First-principles data

According to mTASK, In2SSeTe in Cm has a reciprocal of the direction-averaged inverse hole effective mass of 0.801 m_0.

According to PBEsol, NaO2Cl in C2/c has a lowest ω_opt(Γ) (< 0 if imaginary) of 66.37 cm⁻¹, a direction-averaged optical dielectric constant of 2.682 and a direction-averaged n(0) of 1.638.

At the PBEsol level, Ga5BN6 in P3m1 shows a reciprocal of the direction-averaged inverse hole effective mass of 0.495 m_0, a Voigt–Reuss–Hill shear modulus of 42.47 GPa, a VRH-averaged elastic modulus E of 119.1 GPa, a C11 of 248.6 GPa and a C12 of 236.6 GPa.

Experiment gives MgGeP2 (sphalerite, F-43m) at ambient pressure a density of 2.92 g/cm³ (298 K, X-ray). At the HSE06 level, MgGeP2 (magnesium germanium phosphide) in I-42d (under 1.5 GPa) shows a unit cell dimension a of 5.731 angstrom, a c lattice constant of 10.52 angstrom, a ρ of 3.055 g/cc, an average nearest-neighbor distance of 2.368 angstrom and a mean distance between the phosphorus site and the 4 closest atoms of 2.419 angstrom.

At the LAK level, Ru2CuAl in P4/mmm shows an E_f of -0.19 eV/atom.

At the optB86b-vdW level, W2Ti2GeSi7 in P4mm shows a mean atomic volume of 14.1 Å^3/atom.

According to HSE06, SrPtSi3 in I4mm (under 5 GPa) has a DOS within ~0.2 eV of E_F of 0.249 states/eV per atom.

According to HSE06, ordered Cd0.2Zn0.8O in R3m (biaxially strained by +2% in the (0001) plane) has a unit cell dimension a of 3.357 angstrom, a c lattice constant of 40.03 angstrom, a ρ of 5.788 g/cc, an average nearest-neighbor distance of 1.995 angstrom, a minimum distance from O to its nearest neighbors of 1.961 angstrom and a longest O bond length in the first coordination shell of 2.216 angstrom.